Simulation summary

## junction between GaAs0.125P0.875 and In0.125Ga0.875P on In0.125Ga0.875P(001)
HSE06 + SOC results
conduction band offset ΔEc (positive if lower in GaAs0.125P0.875): 0.0422 eV
valence band offset ΔEv (positive if lower in In0.125Ga0.875P): 0.0766 eV
computed band gap of GaAs0.125P0.875: 2.08 eV
computed band gap of In0.125Ga0.875P: 2.20 eV

## Immm Nb3B4 (001)/R-3m NaYS2 (0001) interface
r²SCAN+rVV10 results
minimum distance across the interface d_min: 2.55 Å
interface dipole potential step ΔV: 3.02 eV